At the rev-vdW-DF2 level, dissociation of adsorbed N2H4 into 2 adsorbed NH2 on Mo(110) at a Br precoverage of 3.6 nm⁻² (supercell area of 1.12 nm²) (remark: this method missed its lab check on clean surfaces' barriers; any barrier to entering the layer is left out) shows an apparent activation energy relative to the gas-phase reactant of -1.42 eV.
At the rev-vdW-DF2 level, the reaction Ru(cymene)(tmm)* → Ru(cyclo[C(CH(CH3)2)CHCHC(CH2)CHCH])(tmm)* + H* on Ru(0001) precovered with 5.0 H per nm² (1.59 nm² cell, cymene: p-cymene, tmm: trimethylenemethane) (remark: this method missed its lab check on clean surfaces' barriers; the search may have missed a lower arrangement of the layer; any barrier to entering the layer is left out) shows an apparent activation energy relative to the gas-phase reactant of -1.37 eV.